Calculated properties

Crystal & Symmetry & Case & Method & a [Å] & Unit-cell parameter b [Å] & c-axis length [Å] & Density [g/cm³] & Average nearest-neighbor distance [Å] & Distance from selenium to the closest atom in its first coordination shell [Å] \\
\hline
Ge2SSe & Pmn21 & +1.6% biaxial strain in the (010) plane & rev-vdW-DF2 & 3.847 & 10.69 & 4.423 & 4.679 & 2.520 & 2.595 \\